- the aqueous cleavage of the Zr-N bond of Zr(OH)3-NHZr(OH)3 (a cluster model of the oxidised surface of a nitride of Zr) by water, 3 further explicit waters, in pure water, hydrolysis: r2SCAN-D4/SMD//B3LYP-D4 (remark: this method missed its lab check; no saddle was found, so a constrained structure stands in for it; includes the metal's uptake of water; the metal may hold too few waters; forms with a further bridge, which can be much lower, were left out) ΔG‡ (Zr–N cleavage, 25 °C, vs. separated reactants) -94.5 kJ mol⁻¹
- MgO(100) surface without adsorbates, one impact of a neutral 5 eV H atom, incident along the normal, aimed at a point 0.1 Å from the highest Mg atom, on a line that passes 0.10 Å from Mg at the top and 0.09 Å from O 2.1 Å below the top, slab at 0 K, depths below the host's highest atom, negative above it: r2SCAN molecular dynamics (remark: one trajectory, not a mean) kinetic energy of the target slab 0.3 fs into the simulation 0.00 eV, kinetic energy of the target slab 2.3 fs into the simulation 0.00 eV, kinetic energy of the target slab 4.3 fs into the simulation 0.00 eV, kinetic energy of the target slab 6.4 fs into the simulation 0.00 eV, kinetic energy of the target slab 8.7 fs into the simulation 0.19 eV, kinetic energy of the target slab 10.3 fs into the simulation 0.53 eV
- molybdenite (moly disulfide) [#194], chlorine–nitrogen complex (ClS–NS), 2H phase, experimental lattice parameters, -1 charge state, Cs symmetry: DFT-HSE06 average N–Mo bond length over 3 bonds to the defect N 1.979 Å
- CoSi2 [Fm-3m], interstitial Os: DFT-r2SCAN (remark: not checked against measurements) Os defect formation energy (reference: elemental bulk Os) 0.40 eV
- Ca and Hf co-doped wurtzite AlN (8.33% and 8.33% of cation sites, respectively), (0001) film, equibiaxial strain +3%, one SQS realization (Al40Ca4Hf4N48), lowest unconstrained path found for polarization switching in 48 f.u.: r2SCAN+rVV10 cell volume per cation at the saddle point 23.20 Å³, axial ratio c/a of the saddle-point configuration 1.492, calculated band-gap energy (at the transition state) 3.02 eV
- titanium [#194], chlorine diffusing interstitially, in the (001) plane, along the fastest axis: r2SCAN + harmonic transition-state theory (remark: not checked against measurements) log10 of the diffusion coefficient in m²/s at 100 °C -23.2, log10 of the diffusion coefficient in m²/s at 400 °C -15.7, log10 of the diffusion coefficient in m²/s at 800 °C -12.3, activation energy for diffusion from the Arrhenius slope at 400 °C 1.25 eV, log10 D0 (D0 in m²/s, T = 400 °C) -6.4
- amorphous indium gallium zinc oxide with an atomic ratio of In:Ga:Zn = 1:4:1, O atom (neighbours Ga at 1.84 Å (which has 4 O), Ga at 1.86 Å (4 O), Zn at 2.01 Å (4 O); 2.18 Å from the defect) at an O vacancy (charge +2; the missing O was bonded to 2 Ga and 1 Zn; nearest metals Ga at 2.0 Å, Ga at 2.3 Å, Ga at 2.6 Å, Zn at 2.7 Å and In at 3.4 Å), broadening of 1 eV, energy axis shifted so the ZnO peak matches experiment: r2SCAN with half a core hole (remark: such values missed their lab check; a learned potential made the glass; includes a lasting rearrangement of the glass) oxygen K-edge photoabsorption onset (defined by σ reaching 0.25 Mb) 532.45 eV, centroid energy of the O K-edge absorption spectrum between 528 and 548 eV 539.21 eV, O K-edge XANES peak energy (peak 1 of 2) 535.3 eV, O K-edge NEXAFS peak energy (2nd peak out of 2) 538.4 eV
- uncovered Cu(100) substrate, one impact of a neutral 50 eV Ar atom, incident at 90° to the surface plane, undeflected path 0.95 Å from one Cu and 1.75 Å from a second, both in the topmost layer, target temperature 0 K, depth increasing inward from the highest host atom: r2SCAN molecular dynamics (remark: one trajectory, not a mean) projectile depth d(t = 22.8 fs) -0.66 Å, projectile depth d(t = 29.3 fs) -0.20 Å, projectile depth d(t = 103.9 fs) -0.26 Å, projectile depth d(t = 185.5 fs) -2.01 Å, projectile depth d(t = 242.4 fs) -3.29 Å, projectile depth d(t = 327.8 fs) -5.19 Å
- interstitial O near the interface of Al2O3 on cation-terminated In0.5Ga0.5As(001), 0.8 Å into the In0.5Ga0.5As from interface 2, the lower cation-terminated (001) face of In0.5Ga0.5As against Al2O3, bonded to 1 As + 1 In at charge 0, bonded to 1 Ga + 2 In at charge -2: DFT-HSE06 (remark: one site in one model; this method missed its lab check) isotropic part of the 75As hyperfine tensor at the atom with the largest spin, charge state -1 1.2 MHz
- bare wurtzite ZnO(10-10), ordered monolayer of the alcohol C12H26O (R-OH → RO* + H*, R = dodecyl, H* on a surface anion), 3.98 molecules per nm², 2 per cell: rev-vdW-DF2 (remark: this kind of calculation missed its lab check; protons moved, so the layer isn't quite the equation's product) coating thickness t (highest atom of the surface before coating to highest atom of the monolayer, H ignored) 12.0 Å
- otherwise hydrogen-covered Si0.75Ge0.25(001)-(2×1) surface, reaction Ge2H6(g) → GeH3* + GeH3* (dissociative adsorption) at the two atoms of one dimer (bare Si and bare Si), 2.41 nm² supercell: rev-vdW-DF2//r2SCAN+rVV10 (remark: r2SCAN+rVV10 missed its lab check on barriers; a lower path may exist; a structure isn't fully relaxed; one random arrangement of the alloy) Ea (relative to the adsorbed state) 0.83 eV, ΔETS with reactants at infinite separation as reference 0.32 eV, overall energy barrier (largest rise from any state to a later one) 0.83 eV
- hafnium zirconate [#7], lanthanum–tantalum complex (LaZr–TaHf), polar orthorhombic phase, Hf and Zr in alternate (001) planes, charge -1, spin 1/2, about C1 symmetry, nucleus: La with 8 O at 2.25 to 2.93 Å, part of the defect, 3.74 Å from the atom with the most spin: r2SCAN on HSE06 geometries Voronoi atomic spin population ρ 0.001 electrons
- surface step SiH3N(C(CH3)(NCH(CH3)2))(CH(CH3)2)* → SiH3* + iPr-amd* on Ni/Si-terminated NiSi (010) (cell setting b < a < c), iPr-amd: N,N'-diisopropylacetamidinate: harmonic transition-state theory on rev-vdW-DF2 (remark: this method missed its lab check on barriers; a lower, chelated state may have been missed; the surface itself rearranges; the barrier may be too low, as DFT didn't follow the whole path) 200 °C forward rate constant, log10(k/s⁻¹) 4.6, 300 °C forward rate constant, log10(k/s⁻¹) 6.3, 400 °C forward rate constant, log10(k/s⁻¹) 7.5
- α-In2Se3-type AlGaTe3 QL, atomic order Te-Al-Te-Ga-Te (bottom first), reversed state with the fourfold cation uppermost, in-plane lattice held at the polar value, polar state having the fourfold cation beneath: r2SCAN+rVV10 (remark: not checked against measurements; the gap closes away from the polar form, so it's sensitive to the k-mesh; the polar form is unstable) total energy referenced to the polar state -359.60 meV per 5-atom cell
- monoclinic hafnium(IV) oxide, nitrogen–yttrium complex (NO–YHf), charge +3, spin 1/2, on the O site with 3 Hf at a mean 2.08 Å, about C1 symmetry, nucleus: Hf with 7 O at 2.03 to 2.49 Å, 3.41 Å from the atom with the most spin: r2SCAN on HSE06 geometries Voronoi atomic spin population ρ 0.007 electrons
- short-circuited Pt(111)/wurtzite Al0.67Sc0.33N(0001)/Pt(111) capacitor, 8 cation planes thick, ordered alloy with zigzag chains of the rarer cation, fcc Pt strained to fit the film, abrupt single-domain model, polarized from bottom to top, with one added H atom in the layer of cation plane 6 from the bottom, one per 55 Å², neutral cell, planes counted from the interface that the polarization points away from: r2SCAN+rVV10 (remark: not checked against measurements) layer-resolved defect-induced band shift vs. EF (cation layer 7) -0.48 eV, layer-resolved defect-induced band shift vs. EF (cation layer 8) -0.22 eV